First-principles data

r2SCAN+rVV10//rev-vdW-DF2 run on splitting of chemisorbed SiH₂I into adsorbed SiHI and a hydrogen adatom on Si-terminated MoSi₂(112) with the tetragonal structure (remark: not checked against measurements) finished: ΔE_rxn (species adsorbed separately) = -0.46 eV
HSE06 run on ordered GeSe₀.₇₅S₀.₂₅ in P1̄, substitutional zirconium on the germanium site, ordered alloy, Wyckoff position 2i with 1 S and 2 Se neighbors at an average distance of 2.53 Å (remark: a lower state may be missing) finished: emission linewidth at room temperature for electron capture by the +2 charge state = 0.25 eV
HSE06 on r2SCAN geometries run on amorphous oxide with a metal composition of In:Ga:Zn = 2:3:1, Ga atom (neighbours O at 1.79, 1.80, 1.87 and 1.91 Å; nearest metal Zn at 2.93 Å; 2.42 Å from the defect) at interstitial H (charge +1; as a hydroxyl; nearest metals Ga at 2.4 Å, Ga at 2.5 Å, Ga at 2.8 Å, Ga at 2.8 Å and In at 3.2 Å) (remark: such values missed their lab check; a learned potential made the glass) finished: ⁷¹Ga QCC (C_Q) = 26.3 MHz, η (EFG) = 0.37
r2SCAN with semicore states run on amorphous In-Ga-Zn oxide (In:Ga:Zn = 2:2:1), In atom (bonded to 5 O at 2.09 to 2.22 Å), defect-free, quenched sample 4 (remark: such values missed their lab check, which had only other elements; a learned potential made the glass) finished: C_Q (e²qQ/h) of ¹¹⁵In = 136 MHz
rev-vdW-DF2 run on dissociation of adsorbed Al(CH₃CH(CH₂)CH₃)I2 into adsorbed AlI₂ and adsorbed CH₃CH(CH₂)CH₃ on Al/Sc-terminated Al₃Sc(111) (remark: this method puts whole depositions too far uphill) finished: ΔE_rxn (species adsorbed separately) = 0.51 eV
r²SCAN run on oxygen vacancy with incorporated hydrogen near the interface between amorphous HfO₂ and the amorphous InGa₃Zn₂O₈ beneath it, 1.0 Å into the a-HfO₂ from interface 1 (remark: one site in one model; includes a wider rearrangement of the stack; a lower structure may be missing; the passivant doesn't stay bonded at the defect; not checked against measurements) finished: passivation reaction energy referenced to H₂ molecules, with the Fermi level at mid-gap of amorphous InGa₃Zn₂O₈ (negative = exothermic) = -1.38 eV
rev-vdW-DF2 run on ring cleavage of surface-bound cyclo[CCCH₂CH₂CCCHCH] to give the open-chain species CCH₂CH₂CCCHCHC* on Ru(0001) (remark: not checked against measurements) finished: ΔE_rxn (species adsorbed separately) = -0.84 eV
PBEsol + Boltzmann transport run on NiAs-type CuSn (remark: the same calculation in r2SCAN missed its lab check) finished: ρ_ph along the a axis at 373 K = 6.27 uOhm cm, ρ_c(373 K), phonon-limited = 8.40 uOhm cm, direction-averaged phonon-limited resistivity at 373 K = 6.85 uOhm cm
RPBE//rev-vdW-DF2 run on reaction Ti(N(CH3)2)2* → Ti(CH3NCH2)(N(CH3)2)* + H* on Al-terminated Al3Ti(110) (remark: the barrier may be too low, as DFT didn't follow the whole path) finished: activation energy (E_a) relative to the adsorbed reactant state = 0.56 eV
rev-vdW-DF2 run on TaCl₅* + AlI₃* -> AlClI₃* + TaCl₄* on Al-terminated Al₃Ta (110) (remark: this method puts whole depositions too far uphill; a bond is so stretched that an adsorbate may be little more than its pieces; the program warned about an electronic state) finished: ΔE_rxn (species adsorbed separately) = -0.38 eV
PBE0-D3(BJ)/SMD//B3LYP-D4 run on aqueous cleavage of the Si-Si bond of Si(NH2)3-SiH3 (a cluster model of silicon-rich nitride) by HF, 3 additional explicit water molecules, 1 M etchant, associative pathway, not the lowest path found (remark: this method missed its lab check) finished: effective activation Gibbs energy at 25 °C (maximum rise above the lowest preceding minimum, reactants included) = 76.2 kJ/mol
PBEsol on r2SCAN+rVV10 geometries run on free-standing (0001) film of 4 cation layers cut from layered hexagonal (P63/mmc) ZnO, indices defined for lattice constants 3.4, 3.4, 4.4 Å, nothing adsorbed (remark: not checked against measurements) finished: γ_surf (mean of both faces) = 0.47 J/m2, energy referenced to the bulk hexagonal wurtzite (P63mc) crystal = 270.3 meV per cation, energy of the crystal that it was cut from relative to the bulk wurtzite (P63mc) phase = 122.7 meV per cation, abs. face-to-face vacuum-level offset = 0.00 eV
HSE06-D3(BJ)//r2SCAN+rVV10 run on Si(100)(2×1) with two Cl atoms per dimer (one on each Si), etch step (*Si)2(*SiCl)Si• + HCl(g) → (*Si)2(*SiCl)SiCl + H(g) (the dangling bond taking Cl from HCl), in-plane cell area of 1.18 nm² (remark: not checked against measurements) finished: overall reaction energy (isolated reactants to isolated products) = 0.33 eV
LAK with a full core hole on r2SCAN geometries run on amorphous oxide with a metal composition of In:Ga:Zn = 1:2:1, O atom (neighbours Ga at 1.85 Å (which has 4 O), Ga at 1.86 Å (4 O), Ga at 2.01 Å (6 O)), pristine, quenched model 3, 1 eV broadening, energies calibrated against the measured ZnO peak (remark: such values missed their lab check; a learned potential made the glass) finished: oxygen K-edge XAS onset (0.25 Mb cross-section threshold) = 532.23 eV, O K-edge absorption centroid position in the 528–548 eV window = 538.86 eV, O K-edge NEXAFS peak position (1st of 3) = 535.6 eV, position of the 2nd of 3 oxygen K-edge absorption peaks = 542.2 eV, photon energy at the 3rd of 3 O K-edge absorption maxima = 543.9 eV
r2SCAN+rVV10 run on B₂H₆/a-SiO₂ with 4.1 surface OH groups per nm², molecular adsorption, coverage 0.69 nm⁻² (remark: one small patch, and a learned potential made the glass; the surface is metastable, as it has a lower form) finished: net Bader charge of the adsorbate = 0.02 e, adsorption-induced vacuum level shift = -0.07 eV
HSE06 run on H interstitial near the Si₄O₅N₂–Si(001) interface, bonded to 1 N (charge +1) or 1 Si (charge -1), 0.1 Å into Si from interface 1 (remark: one site in one model) finished: net spin magnetic moment in charge state 0 = 1 μ_B, minimum bond length at the H atom (H–Si bond), charge state 0 = 1.491 angstrom, IAO charge on the hydrogen atom (q = 0) = -0.13 e, largest Hirshfeld-projected spin on any one atom, an Si atom, charge state 0 = 0.39 μ_B